DFT results

a-Ga0.3Ge0.25As0.15Se0.3; r²SCAN with HSE06's shift (remark: a learned potential made the glass; this method failed a lab check: Tauc gap, between like materials); calculated optical band gap (Tauc): 0.889 eV
a-Hf0.8Y0.2O1.9; r²SCAN with HSE06's shift (remark: a learned potential made the glass); calculated optical band gap (Tauc): 5.52 eV; index of refraction at 633 nm: 2.067